First-principles data

With hybrid DFT (HSE06), we obtain for an O vacancy in a stack of amorphous HfO2 between TiN(001) electrodes (2.0 Å from the electrode's outer plane at interface 1, at a site bonded to 2 Hf + 1 Ti, 8.6×10¹³ per cm²) (remark: one site in one model) a number of Bader electrons that the electrode gains from the defect of 0.61. With LAK, we obtain for interstitial O in a stack of a-SiO2 between Ru(0001) electrodes, O-enriched by 1.1 per nm² (interface 2, 1.1 Å from the electrode's surface plane, 10.5×10¹³ /cm²) (remark: one site in one model) a number of Bader electrons that the electrode gains from the defect of -0.91 and a Bader charge of the O atom of -0.95 e. With DFT (r2SCAN), we obtain for substitutional Al on the Zr site in the TiN(111)/orthorhombic Hf0.5Zr0.5O2/TiN(111) stack with 5.6 extra O atoms per nm² (depth 3.1 Å in the orthorhombic Hf0.5Zr0.5O2 film, measured from the electrode's outer plane at interface 2, site with 6 O nearest neighbors, 6.3×10¹³ cm⁻²) (remark: one site in one model) a number of Bader electrons that the electrode gains from the defect of -0.38, a length of the Al atom's shortest bond, to O of 1.78 Å and a Bader charge of the Al atom of 2.57 e. Calculations on an O vacancy in a TiN(001)/amorphous Al2O3/TiN(001) stack (interface 1, 2.2 Å from the electrode's outermost plane, site bonded to 3 Al and 1 Ti, 8.6×10¹³ /cm²) with LAK (remark: one site in one model) yield a number of Bader electrons that the electrode gains from the defect of 0.14. Calculations on H on O's site in a stack of monoclinic ZrO2(010) between TiN(001) electrodes (interface 1, 1.8 Å from the electrode's outermost plane, site bonded to 1 Ti and 2 Zr, 9.2×10¹³ /cm²) with DFT (PBEsol) (remark: one site in one model) yield a number of Bader electrons that the electrode gains from the defect of 0.26 and a Bader charge of the H atom of -0.61 e. Calculations on interstitial F in a stack of amorphous Al2O3 between W(110) electrodes with 6.2 more O per nm² (1.8 Å from the electrode's outer plane at interface 1, 8.8×10¹³ per cm²) with DFT (r2SCAN) (remark: one site in one model) yield a number of Bader electrons that the electrode gains from the defect of -0.60, a length of the F atom's shortest bond, to Al of 1.95 Å and a Bader charge of the F atom of -0.82 e. Calculations on La_Al in a-Al2O3 between ruthenium electrodes with (0001) surfaces (interface 1, 2.8 Å from the electrode's outermost plane, site bonded to 3 O and 2 Ru, 10.5×10¹³ /cm²) with DFT (r2SCAN) (remark: one site in one model; the defect moves or rebonds away from this site; includes another atom's leaving its site) yield a number of Bader electrons that the electrode gains from the defect of 0.07, a length of the La atom's shortest bond, to O of 2.27 Å and a Bader charge of the La atom of 2.03 e. Calculations on V_O in TiN(001)/a-Ta2O5/TiN(001) with 5.2×10¹⁴ cm⁻² extra O (interface 2, 1.9 Å from the electrode's outermost plane, site bonded to 1 Ta and 1 Ti, 8.6×10¹³ /cm²) with hybrid DFT (HSE06) (remark: one site in one model; only metastable here) yield a number of Bader electrons that the electrode gains from the defect of 0.81. Calculations on V_O in TiN(001)/a-SiO2/TiN(001) with 1.7×10¹⁴ cm⁻² extra O (2-fold Si-coordinated site in a-SiO2, 3.8 Å from the electrode's outermost plane at interface 2, 8.6×10¹³ cm⁻²) with hybrid DFT (HSE06) (remark: one site in one model) yield a number of Bader electrons that the electrode gains from the defect of 0.03 and a shortest distance across the vacancy, Si-Si of 2.35 Å. With hybrid DFT (HSE06), we obtain for a vacancy on an O site in an Mo(110)/a-Al2O3/Mo(110) stack enriched by 6.2 O atoms per square nanometre (interface 1, 1.2 Å from the electrode's outermost plane, site bonded to 1 Al and 3 Mo, 8.9×10¹³ /cm²) (remark: one site in one model) a number of Bader electrons that the electrode gains from the defect of 1.09. With hybrid DFT (HSE06), we obtain for F_i in an Pt(111)/a-HfO2/Pt(111) stack (interface 1, 1.9 Å from the electrode's surface plane, 9.9×10¹³ /cm²) (remark: one site in one model; only metastable here; run without spin) a number of Bader electrons that the electrode gains from the defect of -0.52 and a Bader charge of the F atom of -0.80 e. With DFT (r2SCAN), we obtain for Ti on Hf's site in a stack of monoclinic HfO2(010) between Mo(110) electrodes with 5.6 more O per nm² (3.2 Å from the electrode's outer plane at interface 1, in the monoclinic HfO2, at a site bonded to 7 O, 9.4×10¹³ per cm²) (remark: one site in one model) a number of Bader electrons that the electrode gains from the defect of -0.06, a length of the Ti atom's shortest bond, to O of 1.92 Å and a Bader charge of the Ti atom of 2.31 e. Calculations on oxygen vacancy in W(110)/a-HfO2/W(110) stack (interface 1, 1.2 Å from the electrode's outermost plane, site bonded to 1 Hf and 3 W, 8.8×10¹³ /cm²) with DFT (r2SCAN) (remark: one site in one model) yield a number of Bader electrons that the electrode gains from the defect of 1.02 and a shortest distance across the vacancy, W-W of 2.72 Å. With DFT (r2SCAN), we obtain for H on O's site in a stack of amorphous SiO2 between Mo(110) electrodes with 1.8 more O per nm² (1.1 Å from the electrode's outer plane at interface 1, at a site bonded to 2 Mo + 1 Si, 8.9×10¹³ per cm²) (remark: one site in one model; the defect moves or rebonds away from this site) a number of Bader electrons that the electrode gains from the defect of -0.05, a length of the H atom's shortest bond, to Mo of 1.93 Å and a Bader charge of the H atom of -0.47 e. Calculations on La on Hf's site in a stack of monoclinic HfO2(001) between TaC(001) electrodes (2.6 Å from the electrode's outer plane at interface 1, at a site bonded to 1 C + 5 O, 7.5×10¹³ per cm²) with DFT (PBEsol) (remark: one site in one model; includes another atom's leaving its site) yield a number of Bader electrons that the electrode gains from the defect of -0.25 and a Bader charge of the La atom of 1.86 e. With LAK, we obtain for O_int in a W/o-Hf0.5Zr0.5O2/W capacitor with (001)-oriented electrodes (interface 2, 1.6 Å from the electrode's surface plane, 7.5×10¹³ /cm²) (remark: one site in one model) a number of Bader electrons that the electrode gains from the defect of -0.99 and a Bader charge of the O atom of -1.34 e. With hybrid DFT (HSE06), we obtain for the N_O substitution in the TaN(001)/amorphous HfO2/TaN(001) sandwich containing 4.8 extra O per nm² (interface 1, 2.1 Å from the electrode's outermost plane, site bonded to 2 Hf and 1 Ta, 8.0×10¹³ /cm²) (remark: one site in one model) a number of Bader electrons that the electrode gains from the defect of -0.32 and a Bader charge of the N atom of -1.60 e. With hybrid DFT (HSE06), we obtain for interstitial O in a stack of amorphous HfO2 and amorphous SiO2 between TiN(001) electrodes with 1.7 more O per nm² (2.0 Å from the electrode's outer plane at interface 2 (with the amorphous SiO2), 8.6×10¹³ per cm²) (remark: one site in one model) a number of Bader electrons that the electrode gains from the defect of -0.88 and a Bader charge of the O atom of -1.20 e. Calculations on Si_Hf in a-HfO2 between ruthenium electrodes with (0001) surfaces (interface 1, 3.0 Å from the electrode's outermost plane, site bonded to 5 O and 3 Ru, 10.5×10¹³ /cm²) with hybrid DFT (HSE06) (remark: one site in one model; includes another atom's leaving its site; run without spin) yield a number of Bader electrons that the electrode gains from the defect of -0.17 and a Bader charge of the Si atom of 3.29 e. With DFT (r2SCAN), we obtain for Al on Si's site in a stack of amorphous SiO2 between W(110) electrodes with 1.8 more O per nm² (3.0 Å from the electrode's outer plane at interface 1, in the amorphous SiO2, at a site bonded to 4 O, 8.8×10¹³ per cm²) (remark: one site in one model; includes another atom's leaving its site) a number of Bader electrons that the electrode gains from the defect of -0.50, a length of the Al atom's shortest bond, to O of 1.72 Å and a Bader charge of the Al atom of 2.59 e. With hybrid DFT (HSE06), we obtain for F_O in a stack of (001)-oriented m-HfO2 between (001)-oriented Ti3AlC electrodes (interface 1, 2.7 Å from the electrode's outermost plane, site bonded to 2 Hf and 1 Ti, 7.5×10¹³ /cm²) (remark: one site in one model; the defect moves or rebonds away from this site; run without spin) a number of Bader electrons that the electrode gains from the defect of 0.13 and a Bader charge of the F atom of -0.86 e.